DFT results

Crystal; Symmetry; System; Functional; Remark; Result
tetragonal LaRu2GeP; #107; (001)-plane biaxial strain: +2%, cell clamped out of plane; HSE06 hybrid DFT; -; calculated VBM–CBM gap 0.0 eV
La5Ga; Cmmm; -; GGA-PBEsol; "doubtful: it relaxed to a cell whose proportions differ from the given one's by over 8%; without LO-TO splitting"; ω_max(Γ) 109 1/cm
rhombohedral Ta2Ti2C3; #160; -; PET-MAD-S 1.6 (machine-learned potential); doubtful: the cell is unstable against strain in DFT; "GH 104.9 GPa; VRH Young's modulus 269.8 GPa; elastic stiffness c11 400.6 GPa; elastic stiffness c12 126.2 GPa; elastic stiffness c13 113.1 GPa; elastic stiffness c33 383.6 GPa"
Ti2VC3; P4/mmm; -; r2SCAN meta-GGA; -; formation energy from the elements -0.9 eV atom⁻¹
hexagonal PdCu2Sn2; #187; -; MS2; doubtful: it includes the strain energy of another functional's geometry; formation energy from the elements -0.2 eV atom⁻¹
trigonal Ga3N2As; #156; -; HSEsol; -; calculated VBM–CBM gap 0.0 eV
orthorhombic Ga5As2Sb3; #44; -; GGA-PBEsol; -; atomic volume 26 A^3/atom
tetragonal Ti2Ni; #139; (001) in-plane biaxial strain of +2.4%; DFT-LDA; -; "density of electronic states g(E) within roughly 0.2 eV on either side of the Fermi level 0.708 states/eV per atom; average Fermi velocity 3.617 10⁵ m/s; energy relative to the unstrained structure 9.952 meV per atom; average in-plane stress (σxx + σyy)/2 (tensile > 0) 5.100 GPa"
zinc aluminate spinel; #227; uniaxial [110] strain of -0.75%; GGA-PBEsol; -; lowest optical phonon frequency at Γ (imaginary shown as negative) 186.9 1/cm
cubic Sc6Sn2O; #225; -; SevenNet-0 (machine-learned potential); -; "GH 12.62 GPa; VRH Young's modulus 35.93 GPa; elastic stiffness c11 83.76 GPa; elastic stiffness c12 75.91 GPa; elastic stiffness c44 26.11 GPa; VRH Poisson's ratio 0.424"
PdPtSb2; P-3m1; -; HISS; doubtful; average Fermi velocity 8.344 10⁵ m/s
rhombohedral BeCdZn2S4; #160; -; r2SCAN meta-GGA; -; "a-axis length 3.788 Å; cell length c 37.86 Å; calculated density 4.029 g/cm^3; mean nearest-neighbour (NN) spacing 2.272 Å; minimum first-shell coordination distance d_min of S 2.080 Å; maximum distance from S to its first-shell neighbors 2.508 Å"